We ran LAK on r²SCAN geometries on a Ga atom (neighbours O at 1.85, 1.90, 1.93, 1.96 and 2.13 Å; nearest metal Ga at 2.78 Å; 4.44 Å from the defect) at an O vacancy (charge +1; the missing O was bonded to 2 Ga; nearest metals Ga at 1.8 Å, Ga at 1.9 Å, Ga at 2.6 Å, Ga at 3.6 Å and Ga at 3.6 Å) in amorphous Ga2O3 (remark: not checked against measurements; a learned potential made the glass; the structure isn't a minimum in HSE06; the isotropic part lacks core polarization; this form is never the stable one in HSE06) and found that its isotropic ⁶⁹Ga hyperfine coupling is 39.7 MHz, its principal ⁶⁹Ga hyperfine value (smallest in size) is 38.5 MHz, its principal ⁶⁹Ga hyperfine value (middle in size) is 38.9 MHz and its principal ⁶⁹Ga hyperfine value (largest in size) is 41.9 MHz. When a Ga atom (neighbours O at 1.82, 1.87, 1.89 and 1.90 Å; nearest metal Zn at 2.88 Å; 5.29 Å from the defect) at an O vacancy holding one H (charge 0; as H on metal; the missing O was bonded to 2 Ga and 2 Zn; nearest metals Ga at 1.7 Å, Zn at 2.5 Å, Ga at 2.9 Å, In at 3.3 Å and Zn at 3.5 Å) in low-density amorphous InGaZnO4 (5.24 g/cm³) is calculated with r²SCAN (remark: not checked against measurements; a learned potential made the glass; this method's Ga and In couplings were 30 to 70% too small in two measured radicals; the isotropic part lacks core polarization; this form is never the stable one in HSE06), the isotropic ⁶⁹Ga hyperfine coupling is 50.2 MHz, the principal ⁶⁹Ga hyperfine value (smallest in size) is 47.5 MHz, the principal ⁶⁹Ga hyperfine value (middle in size) is 48.5 MHz and the principal ⁶⁹Ga hyperfine value (largest in size) is 54.6 MHz. When a Ga atom (neighbours O at 1.83, 1.84, 1.85 and 1.91 Å; H at 1.94 Å; nearest metal Zn at 2.90 Å; 1.94 Å from the defect) at interstitial H (charge 0; as H on metal; nearest metals Zn at 1.9 Å, Ga at 1.9 Å, Ga at 2.2 Å, Ga at 2.9 Å and Zn at 2.9 Å) in amorphous ternary oxide containing gallium and zinc in a mole ratio of 5 to 1 is calculated with HSE06 on r²SCAN geometries (remark: a learned potential made the glass; this method's Ga and In couplings were 30 to 70% too small in two measured radicals; the isotropic part lacks core polarization; this form is never the stable one in HSE06), the isotropic ⁶⁹Ga hyperfine coupling is -85.2 MHz, the principal ⁶⁹Ga hyperfine value (smallest in size) is -67.0 MHz, the principal ⁶⁹Ga hyperfine value (middle in size) is -92.3 MHz and the principal ⁶⁹Ga hyperfine value (largest in size) is -96.1 MHz.